Within PBEsol, S/Pd(111) (single adatom) is found to have a distance to the nearest Pd atom (at the easiest hop's saddle) of 2.17 Å, a height above the clean surface's outermost atom (at the easiest hop's saddle) of 1.46 Å, a Bader charge (at the easiest hop's saddle) of -0.14 e and a magnitude of its Hirshfeld spin moment (at the easiest hop's saddle) of 0.00 μB.

an isolated Cu atom adsorbed on graphene at +1.5% biaxial strain was studied in rev-vdW-DF2 (remark: the same calculation in r2SCAN+rVV10 missed its lab check on metal adatoms), where its adsorption energy from the free atom (negative if bound) equals -0.453 eV.

An O atom (bonded to 2 In and 1 Ga; 2.69 Å from the defect) at an O vacancy holding one H (charge -1; as H on metal; the missing O was bonded to 1 In and 2 Ga; nearest metals In at 1.7 Å, Ga at 1.9 Å, Ga at 1.9 Å, Ga at 3.2 Å and Ga at 3.6 Å) in amorphous In-Ga-Zn-O (In:Ga:Zn = 1:4:1) was studied in r²SCAN (remark: such values missed their lab check; a learned potential made the glass; metals trap two of the electrons, and in HSE06 such forms are almost never as stable as charge +1), where its quadrupole coupling C_Q of ¹⁷O equals 5.54 MHz and its field-gradient asymmetry η equals 0.25.

Within PBEsol ΔSCF on r2SCAN+rVV10 geometries, an O atom (in C2H5O; bonded to C, and to Al of the surface; accepting an H bond from O) of reacted EtOH (split into C2H5O (on Al) and H (on O)) on bare amorphous Al2O3 (coverage 0.90 per nm²) (remark: not checked against measurements; one small patch, and a learned potential made the glass; other products may be lower) is found to have a core-level O 1s binding-energy shift (relative to O bonded to H and C in gaseous EtOH) of -1.65 eV.

Within r2SCAN+rVV10//rev-vdW-DF2, Si$_2$Cl$_6$_ad on the CoSi(100) facet terminated by both Co and Si and already bearing CO at a surface density of 3.4 nm⁻² (1.17 nm² cell) (remark: the same calculation in rev-vdW-DF2 missed its lab check on clean surfaces; the slab's lower magnetic state isn't used) is found to have an adsorption energy (negative if bound) of -1.17 eV.

Within r²SCAN, an In atom (bonded to 6 O; 3.91 Å from the defect) at an O vacancy holding one H (charge -1; as H on metal; the missing O was bonded to 2 In and 1 Ga; nearest metals Ga at 1.9 Å, In at 2.3 Å, In at 2.3 Å, In at 3.3 Å and In at 3.5 Å) in amorphous In-Ga-Zn-O (In:Ga:Zn = 3:2:1) (remark: such values missed their lab check, which had only other elements; a learned potential made the glass; it may ionize in a larger cell; metals trap two of the electrons, and in HSE06 such forms are almost never as stable as charge +1; the sign means little, as η is near 1) is found to have a quadrupole coupling C_Q of ¹¹⁵In of -84 MHz and a field-gradient asymmetry η of 0.97.

Within r2SCAN on HSE06 geometries, Tc on Al's site in wurtzite AlN (P63mc) (charge -1, spin 5/2, about C3v symmetry, nucleus: Tc with 4 N at 2.14 to 2.15 Å, part of the defect and with the most spin) (remark: not checked against measurements) is found to have a quadrupole coupling eQVzz/h of ⁹⁹Tc of 0.60 MHz.

Within r2SCAN+rVV10, the reaction In(CH3)3(g) → In(CH3)2* + CH3* (dissociative adsorption; In(CH3)2 goes to the As atom and CH3 to the In atom) at a threefold atom at the trench's edge and the dimer atom that it bears (bare In and bare As) on clean (001) surface of InAs in the β2(2×4) structure (2.96 nm² cell) (remark: this method missed its lab check on barriers; no saddle was found; the barrier from the intact adsorbed state is unknown) is found to have an activation barrier (from the start of the path) of 0.00 eV.

Within r2SCAN+rVV10, the band of the Si-O stretch of OH bonded to Si (2 modes per cell) at the reacting site before the step O-H* + (O)2Hf(NEtMe)2* → (O)3Hf(NEtMe)* + HNEtMe (earlier: Hf(NEtMe)4 binds at O-H and loses NEtMe as HNEtMe, then the grafted group loses NEtMe as HNEtMe to another O-H) on amorphous SiO2 with 4.1 OH per nm² (1.5 nm² cell) (remark: such values missed their lab check in r2SCAN+rVV10; one small patch, and a learned potential made the glass) is found to have a harmonic wavenumber of the band's lowest mode of 985 cm-1, a harmonic wavenumber of the band's highest mode of 999 cm-1, a harmonic wavenumber (as seen by a field normal to the surface) of 999 cm-1 and a harmonic wavenumber (as seen by a field parallel to the surface) of 989 cm-1.

the reaction Ru(cymene)(chd)* → Ru(cyclo[C(CH(CH$_2$)(CH$_3$))CHCHC(CH$_3$)CHCH])(chd)* + H* on Ru(10-15) precovered with 5.9 CO per nm² (1.69 nm² cell, chd: 1,3-cyclohexadiene, cymene: p-cymene) was studied in r2SCAN+rVV10//rev-vdW-DF2 (remark: the same calculation in rev-vdW-DF2 missed its lab check on clean surfaces' barriers; an adsorbate's ring lies on the surface, and has nearly left its metal), where its activation barrier from the adsorbed reactant equals 0.72 eV.

the transition state for gas-phase ligand exchange between WH(CH$_3$)$_5$ and AlH$_3$ to give WH$_2$(CH$_3$)$_4$ and AlH$_2$(CH$_3$) (singlet path) was studied in ωB97X-D3(BJ), where its Al-C distance (forming bond) equals 2.44 Å and its Al-C Mayer bond order (forming bond) equals 0.29.

Within DLPNO-CCSD(T)/CBS//B3LYP-D4 plus ωB97M-V/SMD solvation, the cleavage of the Si–O bond in Si(OH)F$_2$-OH by aqueous H$_2$F$_3$⁻ (3 further explicit waters, etchant at 1 mol/L, associative path) (remark: this method missed its lab check) is found to have a Gibbs energy barrier at 25 °C (largest rise from the reactants or any minimum reached first) of 34.0 kJ/mol and a log10 of the Eyring rate per bond in s⁻¹ (25 °C, 1 mol/L of etchant) of 6.8.

Within HSE06, N on O's site near the interface of amorphous HfO2 on amorphous InGa3Zn2O8 (1.5 Å into the amorphous InGa3Zn2O8 from interface 1, at a site bonded to 2 Ga + 1 Hf, Fermi level at the VBM of amorphous InGa3Zn2O8, against N2 molecules and O2 molecules) (remark: one site in one model; includes a wider rearrangement of the stack; not converged with the cell's size; not checked against measurements) is found to have a formation energy (charge +1) of 1.41 eV.

the gas-phase dissociative ionization e⁻ + Te(NEt2)(OH) → Te(OH)⁺ + NEt2 + 2 e⁻ was studied in CCSD(T)//ωB97X-D3(BJ) (remark: not checked against measurements), where its thermochemical threshold energy at 0 K equals 10.62 eV.

the gas-phase formation of Rh(CH$_3$)(CO)$_2$ and In(CH$_2$CHCH$_2$)(CH$_3$)$_2$ from Rh(CH$_2$CHCH$_2$)(CO)$_2$ and In(CH$_3$)$_3$ via ligand exchange was studied in ωB97X-D3(BJ), where its activation entropy at 298 K and 1 bar (from separated reactants, singlet path) equals -213.5 J/(mol K) and its zero-point contribution to the activation enthalpy (from separated reactants, singlet path) equals 6.4 kJ/mol.

The reaction Ti* + Hacnac(g) → Ti(acnac)* + H* (on O) (acnac = 4-iminopent-2-en-2-olate) at a top Ti atom (originally bonded to 5 O) on anatase TiO$_2$(101) without adsorbates (1.55 nm² cell) was studied in HSE06-D3(BJ)//r2SCAN+rVV10 (remark: not checked against measurements; a state may be metastable), where its reaction energy of the ligand's uptake equals -1.47 eV.